First-principles data

- Ag2ZnSnSTe3 (Cm), -2% biaxial strain in the (001) plane: DFT-PBEsol energy relative to the unstrained cell 3.453 meV/atom, mean in-plane stress, positive in tension -0.957 GPa
- γ-GaSe, +0.5% uniaxial strain along [11-20]: rev-vdW-DF2 hole mass (harmonic mean over directions) 0.180 m_e, energy relative to the unstrained cell 0.127 meV/atom, uniaxial stress, positive in tension 0.404 GPa [expt.: GaSe (phase not stated): hole mass 0.5 m_e (density-of-states, approximate value, p-type, Hall constant)]